Calculated properties

rhombohedral UCd2PbO6 (#148) by r²SCAN => volume 15.5 Å³ per atom
monoclinic BiTlRb2F6 (#14) by r²SCAN => volume 21.5 Å³ per atom
tetragonal Ga3Ni4Ti (#123) by r²SCAN => volume 12.2 Å³ per atom
orthorhombic SnCo5La12 (#71) by r²SCAN => volume 28.2 Å³ per atom
orthorhombic Fe2MnGe2 (#51) by r²SCAN => volume 14.1 Å³ per atom
orthorhombic RbSi2BO6 (#19) by r²SCAN => volume 12.8 Å³ per atom
rhombohedral Li5H4F (#166) by r²SCAN => volume 8.0 Å³ per atom
hexagonal AuNb4C2As (#187) by r²SCAN => volume 14.7 Å³ per atom